Computed values

## one Sr atom on free-standing monolayer 1H-MoSe2 with one Se vacancy in the upper face
RPBE on r2SCAN+rVV10 geometries results
remark: not checked against measurements; assumes that the spin changes freely
penetration barrier from above, relative to the landing site: 6.70 eV
ΔE‡ for upward passage through the sheet, relative to the landing site on the lower face: 5.11 eV

## one Re atom on a substrate-free 1T-SnS2 single layer with an isolated S vacancy in the upper atomic plane of S
HSE06+rVV10 on r2SCAN+rVV10 geometries results
remark: not checked against measurements; a trap on the path costs more to leave; from below, a trap on the path costs more to leave
penetration barrier from above, relative to the landing site: 0.73 eV
ΔE‡ for upward passage through the sheet, relative to the landing site on the lower face: 1.08 eV